First-principles data

1. oxygen vacancy near the Al2O3/GaN(0001) interface, interface 2, GaN (000-1) (N face)/amorphous Al2O3, d = 1.7 Å into the Al2O3, site bonded to 3 Al atoms: r2SCAN (remark: one site in one model; shallow levels aren't counted; the defect moves or rebonds away from this site; a lower structure may be missing) stable charge with the Fermi level at the VBM of GaN 2 e, stable charge with the Fermi level at the CBM of GaN 0.00 e
2. Ga dangling bond (backed by three N) with Si in place of the Ga near the interface of SiO2 on the polar faces of GaN, d = 0.7 Å into GaN, interface 1: Ga-polar GaN(0001)/SiO2: TASK (remark: one site in one model; shallow levels aren't counted) stable charge with the Fermi level at the VBM of GaN 2 e, stable charge with the Fermi level at the CBM of GaN 0.00 e